Computed values

hybrid DFT (HSE06) predicts that the C_Al–Zn_Al complex in α-alumina (charge +3, spin 3/2, about C3 symmetry, nucleus: O with 4 Al at 1.83 to 2.04 Å, 2.72 Å from the atom with the most spin, mean of 3 alike) (remark: a state with opposed spins is lower; the ground state is unsure) has an oxygen-17 hyperfine interaction tensor eigenvalue closest to zero of 0.00 MHz, a ¹⁷O principal hyperfine coupling constant (middle by magnitude) of 0.66 MHz, a ¹⁷O principal hyperfine coupling constant (largest in magnitude) of -4.07 MHz and a core correction A_1c to the ¹⁷O Fermi-contact hyperfine coupling of 1.29 MHz.

r2SCAN+rVV10//rev-vdW-DF2 gives the reaction Ni(iPr-dad)* → Ni(CH3CH(CH3)NCHCHNC(CH3)CH3)* + H* on Al-terminated Ni2Al3(10-11) (iPr-dad: 1,4-diisopropyl-1,4-diazabutadiene) (remark: this method puts whole depositions too far uphill) a reaction energy relative to isolated adsorbed species, without coadsorbate interactions of 0.12 eV.

r2SCAN+rVV10 predicts that the 8-formula-unit SrTiO3 perovskite supercell with 1 Ca substituted for Sr and 1 Zr for Ti (one special quasirandom structure, stress-free, space group P1) (remark: not checked against measurements) has a mean distance between strontium and its coordinating neighbours of 2.711 angstrom, a shortest bond distance involving strontium of 2.510 angstrom, a CN_eff(Sr) of 10.5, a maximum displacement of strontium atoms from their ideal sites of 0.12 angstrom, a mean distance between calcium and its coordinating neighbours of 2.604 angstrom and a shortest bond distance involving calcium of 2.405 angstrom.

DD-r2SCAN predicts that the Sb_B defect in cubic boron arsenide in F-43m (total magnetization (μB): 1 for q = +1, 0 for q = 0) (remark: such values missed their lab check) has an energy released on relaxing charge state +1 from the equilibrium geometry of charge state 0 to its own of 0.24 eV, a Huang–Rhys factor for lattice relaxation after the charge-state change 0 → +1, evaluated in charge state +1 of 23, an effective phonon energy at charge +1, +1/0 configuration coordinate of 10 meV, an energy released on relaxing charge state 0 from the equilibrium geometry of charge state +1 to its own of 0.11 eV, a Huang–Rhys factor for lattice relaxation after the charge-state change +1 → 0, evaluated in charge state 0 of 9.7 and an effective phonon energy at charge 0, +1/0 configuration coordinate of 12 meV.

r2SCAN on r2SCAN+rVV10 geometries predicts that the reaction Si-C + HCl → Si-Cl + H-C of one molecule with one Si-C bond in amorphous hydrogenated silicon carbide (a-SiC:H) containing 42 at.% hydrogen (Si40C44H60 model) (one reaction site selected for a low transition state, bond length 1.9 Å, 4 C on the attacked Si, 4 Si on the leaving C, angles to that bond at C of 84°, 104° and 136°) (remark: barely checked against measurements; the glass is a bond-switching model; probably about 0.2 eV too low, to judge by coupled cluster on molecules; the highest of 2 saddles) has a reaction barrier measured from the free molecule and the empty glass of 0.78 eV and an E_a (from the molecule's lowest state next to the bond) of 0.64 eV.

DD-RSH-CAM predicts that the Cd_Al defect in cubic ordered AlSb0.125As0.875 in F-43m (ordered alloy, 16e Wyckoff site, mixed As3Sb1 coordination shell, average bond length 2.49 Å) (remark: this method missed its lab check) has an acceptor ionization energy (0/−) of 0.83 eV and a (0/−) acceptor level below the conduction band of 0.95 eV.

ωB97M-V//ωB97X-D3(BJ) gives the gas-phase dissociation Pd(OH)(hfac)⁺ → Pd(OH)⁺ + hfac (hfac: hexafluoroacetylacetonato) (remark: not checked against measurements) an energy of dissociation at 0 K of 2.48 eV.

HSE06-D3(BJ)//r2SCAN+rVV10 with a ωB97M-V cluster correction predicts that the etch step (*Ge)GeF3 → *GeF + GeF2(g) (GeF2 leaving) on Ge(111), with one H on each top Ge atom (1.25 nm² cell) (remark: r2SCAN+rVV10 missed its lab check on desorption) has a reaction energy ΔE with the products at infinite separation of 1.04 eV.

DD-PBE0 on HSE06 geometries predicts that the Ti_Si–F_i complex in 4H-silicon carbide (4H polytype, charge 0, spin 1/2, on the quasi-cubic site of Si, about Cs symmetry, nucleus: F with 1 C at 1.43 Å and 1 Ti at 1.87 Å, part of the defect, 1.87 Å from the atom with the most spin) (remark: this charge is never the stable one) has a Voronoi spin population of the atom of 0.016 electrons.

harmonic transition-state theory on RPBE//rev-vdW-DF2 gives the reaction Ru(cod)(CO)3* → Ru(CO)3* + cod* on Ru(0001) precovered with 1.3 cod per nm² (1.59 nm² cell, cod: 1,5-cyclooctadiene) (remark: only an estimate, as no saddle converged; may be too fast, as any rise to the separated fragments isn't counted) a log10 of the reactive sticking probability at 300 °C, assuming no blocking by the layer of -20.2.

DFT (r2SCAN) gives the Ir_Ge defect in zinc-blende Ge0.5Si0.5 (ordered cell, neutral defect with 1 unpaired spin) a minimum principal value of the onsite force-constant tensor Φ_ii of the iridium atom of 17.7 eV/Å², a middle eigenvalue of the on-site force-constant matrix of Ir of 17.7 eV/Å² and an on-site IFC of Ir (stiffest axis) of 20.2 eV/Å².

optB88-vdW on rev-vdW-DF2 geometries predicts that an ordered monolayer of the phosphonic acid C10H6F17O3P (R-PO(OH)2 → RPO3H* + H*, R = 1H,1H,2H,2H-perfluorodecyl, H* on a surface anion) on pristine m-ZrO2(001) (coverage 2.48 molecules nm⁻², 2 per surface cell) (remark: not checked against measurements; the surface may rebuild to a lower form; protons moved, so the layer isn't quite the equation's product; includes a rearrangement of the surface) has an average reaction energy per adsorbate (uncoated surface and gas as reference, negative = favourable) of -4.82 eV.

DFT (r2SCAN) predicts that an extra Cr atom in amorphous Si3N4 (charge +1, mean over cells' lowest sites) (remark: a learned potential made the glass; the guest binds to a flaw of the glass in some cells) has a net Bader charge of Cr of 1.25 e and a spin moment of the whole cell (N↑ − N↓) of 4 μB.

LAK on r2SCAN geometries gives an O atom (bonded to 1 In and 2 Ga; 3.36 Å from the defect) at interstitial H (charge -1; as a hydroxyl; nearest metals In at 2.6 Å, Ga at 2.6 Å, In at 2.7 Å, Ga at 2.8 Å and In at 2.8 Å) in amorphous mixed oxide of indium, gallium and zinc in the atomic proportions 2:3:1 (remark: such values missed their lab check; a learned potential made the glass; metals trap two of the electrons, and in HSE06 such forms are almost never as stable as charge +1; includes a lasting rearrangement of the glass) a ¹⁷O C_Q of 4.94 MHz.

HSE06 on r2SCAN geometries predicts that a Zn atom (bonded to 4 O; 3.79 Å from the defect) at an O vacancy (charge 0; the missing O was bonded to 2 Ga and 1 Zn; nearest metals Ga at 1.7 Å, Ga at 1.7 Å, Zn at 2.8 Å, Ga at 3.2 Å and Ga at 3.3 Å) in amorphous mixed oxide of indium, gallium and zinc in the atomic proportions 1:3:2 (remark: such values missed their lab check; a learned potential made the glass) has a ⁶⁷Zn NMR quadrupolar coupling parameter C_Q of -37.1 MHz.

HSE06 on r2SCAN+rVV10 geometries predicts that polar Pca2₁ HfO2 containing Y on 12.5% of cation sites together with compensating O-site vacancies on 3.12% of O sites (uniform cation-plane-crossing switching path through Pbcm (oxygen crosses), (001) film, ε_biax = +2%, one quasirandom Hf28Y4O62 cell) has a calculated band gap (at the transition state) of 4.82 eV.

r2SCAN-D4/SMD//B3LYP-D4 predicts that the aqueous cleavage of the Si-Ge bond of Si(OH)-Ge at a corner of a ten-atom cage cut from silicon and capped with H, as on a (111) face, with Si elsewhere (a cluster model of SiGe) by HF2⁻ (3 further explicit waters, etchant at 1 mol/L, associative path) (remark: this method missed its lab check; rough, as its top isn't a saddle; ωB97M-V's barriers for Ge and SiGe are far above those from measured etch rates) has a ΔG‡(25 °C, largest rise from reactants or any earlier minimum) of 51.2 kJ mol⁻¹ and a log₁₀(k_TST/s⁻¹) per bond (25 °C, [etchant] = 1 M) of 3.8.

RPBE gives Ti substituting for Si at the (101) twin boundary in MnP-type NiSi (0.99 solute atoms per nm²) (remark: not checked against measurements; a lower structure may exist) a minimum E_seg with respect to an equivalent bulk NiSi site (negative if bound) of -0.91 eV.

hybrid DFT (HSE06) predicts that the Ge_Zn defect in zinc-blende ZnS in F-43m (total magnetization (μB): 0 for q = +2, 1 for q = +1) (remark: such energies were too low in their lab check) has an E_em^vert (e⁻ capture, initial q = +2) of 0.89 eV, a vertical optical transition energy for electron ionization at q = +1 of 2.52 eV, a photon energy of vertical emission on hole capture at charge +1, if radiative of 0.86 eV and a vertical photoionization energy for hole emission from charge state +2 of 2.49 eV.

r2SCAN on r2SCAN+rVV10 geometries predicts that an Al atom (in C4H10AlO3; bonded to O and C, and to 2 O of the surface) of the adsorbed product of the step O-AlEt2* + O3 → O-AlEt(OOOEt)* (earlier: AlEt3 monomer binds at O-H and loses Et as C2H6) on hydroxylated α-cristobalite SiO2(101) (single silanols, 4.9 OH/nm²) (adsorbate coverage of 0.61 per nm²) (remark: the product may have lower forms) has a Bader charge on Al in the ground state of 2.41 e, a net Bader charge of the core-ionized aluminum atom, core-hole charge included of 2.71 e and a number of electrons gained by the adsorbate on core-hole formation from Bader analysis, which overestimates the charge transfer of 0.23.

LAK on r2SCAN geometries gives an O atom (bonded to 3 In and 1 Zn at 2.05 to 2.27 Å) in amorphous mixed oxide of indium, gallium and zinc in the atomic proportions 1:1:4 (defect-free quenched configuration #6) (remark: such values missed their lab check; a learned potential made the glass) a ¹⁷O C_Q of 1.85 MHz.

RPBE predicts that Cr at the coincidence interface of Cu(111) with Ru(0001) (one solute atom per 0.72 nm², matched at 13:12 surface cells, rotated by 16.1°, Ru strained by -2.7% and -2.7%) (remark: the same calculation in r2SCAN missed its lab check; an idealized interface, with no sites tried inside the Ru; the conductor would break within itself first) has a change in Griffith work of interfacial separation per solute atom (Rice-Wang, negative if embrittling), solute on the copper fracture surface of 0.41 eV.

r2SCAN+rVV10//rev-vdW-DF2 gives the decomposition of adsorbed SiH4 to adsorbed SiH3 and adsorbed H on silicon-terminated tetragonal WSi2(112) with 7.2 extra silicon atoms preadsorbed per square nanometer (surface cell area 1.24 nm²) (remark: not checked against measurements; the surface itself rearranges; an adsorbed state may be short-lived) a reaction energy relative to isolated adsorbed species, without coadsorbate interactions of -1.13 eV.

G0W0@ωB97X-D3(BJ)//ωB97X-D3(BJ) predicts that gaseous SiF(OSiH3) (name: fluoro(siloxo)silicon) (remark: not checked against measurements) has a binding energy of occupied level 10, counted from the highest, with levels of like energy grouped of 31.3 eV and a binding energy of occupied level 11, counted from the highest, with levels of like energy grouped of 36.9 eV.

hybrid DFT (HSE06) predicts that the Mg_Ga–N_O complex in beta-gallium oxide in C2/m (charge +3, spin 1/2, on the O site with 3 Ga at a mean 1.91 Å and the Ga site with 6 O at a mean 2.00 Å, about C1 symmetry, nucleus: N with 2 O at 1.34 Å and 1 Ga at 2.17 Å, part of the defect and with the most spin) has an isotropic part of the nitrogen-14 hyperfine tensor of 45.4 MHz, a ¹⁴N dipolar HFCC A_dip (A∥ = A_iso + 2A_dip) of 38.4 MHz, an e²Qq/h (¹⁴N) of 4.42 MHz, an asymmetry parameter of the electric-field-gradient (EFG) tensor of 0.41, a Voronoi spin population of the atom of 0.635 electrons and a PAW-sphere s spin population of the atom of 0.024 electrons.

r2SCAN+rVV10//rev-vdW-DF2 gives CH3CCHC(a) → CH2CCHC(a) + H(a) on the Rh(100) facet (remark: not checked against measurements) a reaction energy relative to isolated adsorbed species, without coadsorbate interactions of -0.29 eV.

rev-vdW-DF2 gives adsorbed CH2 on Al3Sc(111) (mixed Al/Sc termination, CH3 precoverage 8.6 nm⁻²) (surface cell area 1.16 nm²) a net QTAIM charge on the adsorbate of -1.45 e, a Δφ on adsorption of 0.07 eV and a top harmonic vibrational frequency of the adsorbed species of 3031 cm^-1.

HISS predicts that the O-site F dopant in amorphous InGaZnO (In/Ga/Zn = 5/1/3) (originally fourfold-coordinated O site, 1.99 Å to Zn, 2.08 Å to In, 2.12 Å to Zn, 2.19 Å to In, Fermi level at the bottom of the conduction band, ½F2 and ½O2 as references) (remark: a learned potential made the glass; not checked against measurements; one site in one model; may include the glass's own relaxation) has a formation energy of the defect in the +1 charge state of -0.86 eV.

optB86b-vdW on r2SCAN geometries gives zirconium impurity atoms dissolved in orthorhombic molybdenum mononitride in Pnma (chemical potentials bounded by the elemental phases or spontaneous vacancy formation, competing compounds not considered) (remark: the same calculation in r2SCAN missed its lab check; the perfect host can distort, which makes this less sure; this route is in doubt) an equilibrium activation energy for diffusion by the Mo vacancy mechanism, relative to its most stable site (Mo-rich limit) of 3.92 eV and a Q (V_Mo mechanism, equilibrium, N-rich, from the most stable site) of 2.84 eV.

r2SCAN+rVV10//rev-vdW-DF2 predicts that the reaction SiH3CH3* → CH3* + SiH3* on Si-terminated CoSi2(111) precovered with 5.4 Co per nm² (1.12 nm² cell) (remark: the same calculation in rev-vdW-DF2 missed its lab check on clean surfaces' barriers; may include the slab's own magnetism; an adsorbed state may be short-lived; it may split as it lands; only an estimate, as no saddle converged) has an E_TS − E_IS, with the adsorbed reactant as initial state of 0.54 eV.

r2SCAN with half a core hole predicts that an O atom (neighbours In at 2.09 Å (which has 5 O), In at 2.13 Å (6 O), In at 2.22 Å (6 O), In at 2.23 Å (6 O)) in amorphous In-Zn-O with In:Zn = 2:1 (pristine structure from quench run 2, 1 eV line broadening, absolute energy scale set by the measured peak of ZnO) (remark: such values missed their lab check; a learned potential made the glass) has an O K-edge absorption onset at a cross section of 0.25 Mb of 531.85 eV, a spectral centroid E_c of the oxygen K-edge absorption in the range 528 to 548 eV of 538.39 eV, a photon energy of the 1st of 3 absorption maxima at the oxygen K edge of 533.6 eV, an energy of the 2nd of 3 maxima in the oxygen K-edge X-ray absorption spectrum of 538.7 eV and an O K-edge XANES peak position (peak 3 of 3) of 540.9 eV.

DFT (PBEsol) gives atomic H_ads on the (111) face of cubic aluminum in Fm-3m (unreconstructed vicinal (332), close-packed B-type steps (triangular microfacet), terrace width 13.1 Å, one H per 8.5 Å of step length, H in an fcc site at the step, bound to 2 terrace and 1 step-foot Al) (remark: not checked against measurements; on a coarse k-mesh; may be a saddle) an energy above the most favorable binding site at the step of 0.17 eV.